| compound | space group | theory | result |
|---|---|---|---|
| LiSmS2 | P4/mmm | PBEsol | calculated density 4.417 g/cm3; mean nearest-neighbour (NN) spacing 2.678 angstrom |
| Ca4 Te5 Zn1 | R-3m | r²SCAN | calculated density 4.662 g/cm3; mean nearest-neighbour (NN) spacing 3.110 angstrom; a 4.420 angstrom; lattice constant c 54.55 angstrom; ⟨d_NN⟩ (Te site, 6-fold coordination) 3.136 angstrom |
| Al7 N1 Sb6 | I-4m2 | HSE06 | calculated density 4.349 g/cm3; mean nearest-neighbour (NN) spacing 2.531 angstrom; a 4.180 angstrom; lattice constant c 40.79 angstrom; ⟨d_NN⟩ (N site, 4-fold coordination) 2.171 angstrom |
| C10H6Se2 | P-1 | HSE06+D3 | calculated density 2.141 g/cm3; mean nearest-neighbour (NN) spacing 1.237 angstrom; a 5.769 angstrom; cell parameter along the b axis 7.914 angstrom; lattice constant c 9.973 angstrom; ⟨d_NN⟩ (Se site, 2-fold coordination) 1.874 angstrom |
| C4H11NO2Se | Pmn21 | HSE06+D3 | calculated density 1.793 g/cm3; mean nearest-neighbour (NN) spacing 1.187 angstrom; a 7.787 angstrom; cell parameter along the b axis 6.660 angstrom; lattice constant c 6.575 angstrom; ⟨d_NN⟩ (Se site, 4-fold coordination) 1.757 angstrom |
| Lu2CuO4 | I4/mmm | PBEsol | calculated density 9.734 g/cm3; mean nearest-neighbour (NN) spacing 2.068 angstrom; a 3.791 angstrom; lattice constant c 11.34 angstrom; ⟨d_NN⟩ (Lu site, 4-fold coordination) 2.197 angstrom |
| Gd1 S4 Ta1 | C2/c | PBEsol | calculated density 6.099 g/cm3; mean nearest-neighbour (NN) spacing 2.433 angstrom; a 7.772 angstrom; cell parameter along the b axis 13.35 angstrom; lattice constant c 6.068 angstrom; β (conventional cell) 126.2 ° |
| C12H8AgN5Se3 | C2 | r2SCAN+D3(BJ) | calculated density 2.532 g/cm3; mean nearest-neighbour (NN) spacing 1.288 angstrom; a 24.97 angstrom; cell parameter along the b axis 6.355 angstrom; lattice constant c 4.694 angstrom; β (conventional cell) 93.04 ° |